DFT results

Sr3As4 (Fdd2, #43) (temperature: 900, carriers: holes, doping: 19) was studied in r²SCAN, where its AMSET peak σS² along the most favorable axis divided by σS² along the least favorable axis at equal p-type doping and 900 K equals 4.3, its dimensionless figure of merit at 900 K, optimized over hole concentration, for an assumed phonon thermal conductivity equals 0.42, its hole deformation potential Ξh equals 1.6 eV, its ion-clamped dielectric constant passed to AMSET equals 9.6, its static dielectric constant used in AMSET equals 15.9 and its effective energy of the polar optical phonons equals 19 meV.